Calculated properties

| formula | space group | case | method | remark | result |
|---|---|---|---|---|---|
| augelite Al₂(PO₄)(OH)₃ | - | electron transport | HSE06 + spin-orbit coupling | - | highest power factor over relaxation time (300 K) 2.9 ×10¹⁰ W/(m K² s); highest power factor over relaxation time (600 K) 8.1 ×10¹⁰ W/(m K² s); highest power factor over relaxation time (900 K) 15 ×10¹⁰ W/(m K² s) |
| TaRu₃ | P6̄m2 | temp. 600 K | r²SCAN | - | median free path (heat carriers) 8.0 nm; median speed (heat carriers) 2.2 km/s; median lifetime (heat carriers) 3.3 ps |
| C₇H₇LaN₂O₈ | P1̄ | electron transport | r2SCAN + spin-orbit coupling | The electrons are so heavy that they may hop rather than move in bands, which the calculation assumes | Seebeck coefficient at 300 K (doping 1e+18 per cm³) -696 μV/K; Seebeck coefficient at 300 K (doping 1e+19 per cm³) -497 μV/K; Seebeck coefficient at 300 K (doping 1e+20 per cm³) -299 μV/K; Seebeck coefficient at 300 K (doping 1e+21 per cm³) -95 μV/K |
| SnGe3 | P-4m2 | - | r²SCAN | - | rms displacement along one axis at 0 K (Sn) 0.038 Å; rms displacement along one axis at 0 K (Ge) 0.042 Å |